DFT results

trigonal Hf2PtSe6 (space group P-3m1); r²SCAN+D3(BJ); formation energy per atom: -1.2 eV/atom
rhombohedral Sn3AsO4F3 (space group R3); HSE06 (remark: doubtful: it includes the strain energy of another functional's geometry); formation energy per atom: -1.7 eV/atom
K2PbCl6 (space group P-3m1); PBEsol; formation energy per atom: -1.3 eV/atom
monoclinic Mg4CdZnS6 (space group P2/m); r2SCAN; formation energy per atom: -1.3 eV/atom